Simulation summary

cubic SnZnAgRu (space group F-43m)
functional: r²SCAN
volume: 16.2 Å³ per atom

tetragonal Zn₄Cu₂Rh (space group I4/mmm)
functional: r²SCAN
volume: 14.2 Å³ per atom

rhombohedral InSc₃S₆ (space group R3)
functional: MS1
volume: 21.9 Å³ per atom

ZnSiAsP (space group I212121)
functional: PET-MAD-S 1.6+D3(BJ) (machine-learned potential)
volume: 19.9 Å³ per atom

tetragonal Ga₂ScLa (space group P4/mmm), uniaxially strained by +0.5% along [001]
functional: optB88-vdW
volume: 22.8 Å³ per atom

TiFe4Au (space group F-43m)
functional: r2SCAN+rVV10
remark: doubtful
volume: 13.3 Å³ per atom

orthorhombic IrRuTiCd (space group Imm2)
functional: MACE-MPA-0 (machine-learned potential)
volume: 15.7 Å³ per atom

tetragonal ZnFr₂F₅ (space group P4/mmm)
functional: TM
volume: 21.9 Å³ per atom

trigonal BiVBaO₆ (space group P312)
functional: AM05
volume: 16.0 Å³ per atom

rhombohedral ZnTaTiC (space group R3m)
functional: GGA-PBEsol
volume: 13.7 Å³ per atom

orthorhombic CuPt₂W (space group Pmmm)
functional: GGA-PBEsol
volume: 14.2 Å³ per atom

orthorhombic Ga₃Cd₂LiSc₆ (space group Immm)
functional: GGA-PBEsol
volume: 19.3 Å³ per atom